Calculated properties

## intermetallic V₈Co(110) (I4/mmm), 12.3 Å film
GAM results
remark: doubtful: it includes the strain energy of another functional's geometry
surface energy: 3.27 J m-2

## intermetallic Zr₂ScIr₆Co₃ (C2/m)
BEEF-vdW results
V/N: 14.9 A^3/atom

## ScZr2Fe (Pnma), W substituting for Sc, 25% W
HISS+SOC results
DOS near EF (about ±0.4 eV): 0.651 states/eV per atom

## Sc3RhAl3Si2 (P-62m), (10-10) surface, 22.8 Å film
r²SCAN results
computed electronic band gap: 0.00 eV

## intermetallic HfTa₄Nb₅ (P4/mmm)
r²SCAN results
formation energy per atom: 0.03 eV/atom

## intermetallic Sc₂Ir₃Sn₂ (R3m)
SOGGA results
DOS near EF (about ±0.4 eV): 0.416 states/eV per atom

## intermetallic Ni₃AuInBi(11-20) (P3m1), 6.6 Å film
GGA-PBEsol results
computed electronic band gap: 0.00 eV

## intermetallic Hf₃MoRu₂ (P4/mmm)
MS-B86bl results
computed electronic band gap: 0.00 eV